Computed values

* CaIn2GeCl6 (R3, rhombohedral): PBEsol calculated E_g 3.22 eV
* C6H4S4 (P2_1/c, monoclinic), under an applied pressure of 6 GPa: DD-RSH-CAM calculated E_g 2.09 eV
* carbon disulphide (Pa-3, cubic), under an applied pressure of 1.5 GPa: HSE06+D3(BJ) calculated E_g 3.78 eV
* NbCoNi (Cmcm, orthorhombic): HSE06 calculated E_g 0.00 eV
* Mg4La2PtAg (Amm2): LDA calculated E_g 0.00 eV
* CuBiSeTe (R-3m, rhombohedral): HSE06+D3(BJ) calculated E_g 0.93 eV
* Mg2Pd2TeSeO12 (C2, monoclinic): HSE06 calculated E_g 3.47 eV
* ordered In0.75Ga0.25S (Cm, monoclinic), ε_biax = +2% in the (100) plane, all other strains zero: TPSSh calculated E_g 1.26 eV
* Fe5Co6In (Immm, orthorhombic), ε_biax = +0.8% in the (001) plane: HSE06 calculated E_g 0.00 eV
* ordered MgS0.25Se0.75 (Amm2, orthorhombic): HSE06 calculated E_g 3.67 eV
* BaSrCa2Se8 (P422, tetragonal): M08-SO calculated E_g 3.69 eV
* Cu2CoAl4 (P4/mmm): r2SCAN+rVV10 calculated E_g 0.00 eV